Computed values

[PBEsol+DMFT] VW5N6 [No. 187], neutral W monovacancy (v_W) (site 3 of 3), 48-site supercell: long-time d-shell moment in the paramagnet (maximum over sites) = 0.127 Bohr magnetons, maximum instantaneous local moment of a d shell = 1.721 Bohr magnetons
[PBEsol+DMFT] Pd3TlH [No. 221]: long-time d-shell moment in the paramagnet (maximum over sites) = 0.014 Bohr magnetons, maximum instantaneous local moment of a d shell = 0.676 Bohr magnetons
[PBEsol+DMFT] YFeB [No. 129]: long-time d-shell moment in the paramagnet (maximum over sites) = 0.454 Bohr magnetons, maximum instantaneous local moment of a d shell = 1.765 Bohr magnetons, quasiparticle mass enhancement = 1.334
[PBEsol+DMFT] NaCu2H2Se2O10 [No. 12], neutral H monovacancy (V_H), 34-site supercell: long-time d-shell moment in the paramagnet (maximum over sites) = 0.485 Bohr magnetons, maximum instantaneous local moment of a d shell = 0.903 Bohr magnetons